First-principles data

At the r2SCAN+rVV10 level, a free-standing (100) film of 2 cation layers cut from cubic (Fm-3m) ZrO2 (bare, held to its symmetry) (remark: not checked against measurements; keeps its phase only while its symmetry is held) shows a surface energy (mean of both faces) of 3.08 J/m2, an energy relative to the bulk monoclinic (P21/c) phase of 2618.5 meV per cation, an energy above the lowest structure found for this film of 1331 meV per cation and a magnitude of the difference between its faces' vacuum levels of 0.00 eV.